Computed values

Crystal	Symmetry	System	Functional	Remark	Result
Ge2Al3GaO8	P1	-	PBEsol	doubtful	hole eff. mass (directional harmonic avg.) 2.101 m_e
ordered TiPtS1.5Se2.5	Pm	+1.5% [001] uniaxial strain	r2SCAN+D3(BJ)	-	energy difference ΔE with respect to the unstrained lattice 0.320 meV per atom; uniaxial stress (+ tensile, − compressive) 0.371 GPa
Ge4S7O	Cm	-	MACE-MPA-0 (machine-learned potential)	doubtful: it includes the strain energy of another functional's geometry	heat of formation -0.30 eV/atom
CaZnGeH	P4/nmm	constrained to the CaNiGeH lattice	r2SCAN	-	average nearest-neighbour interatomic distance 2.391 angstrom; Zn-site bond length averaged over the 4 nearest neighbours 2.523 angstrom
Mg2La3Sn	Cmmm	-	PBEsol	-	DOS within ~0.2 eV of EF 0.942 states/eV per atom; Voigt–Reuss–Hill shear modulus 18.82 GPa; E_VRH 49.12 GPa; Drude ħω_p (rms average over x, y and z) 2.913 eV; direction-averaged ρλ 17.77 10⁻¹⁶ Ω m²; Hill-averaged Poisson ratio 0.305
Al3NP2	Imm2	-	HSE06	-	calculated Eg 1.04 eV
AlSnO3	P-31m	-	r2SCAN	-	hole eff. mass (directional harmonic avg.) 0.537 m_e
ordered Cr4Al0.5In0.5	P-1	-	MACE-MPA-0 (machine-learned potential)	not the ground state	heat of formation 0.15 eV/atom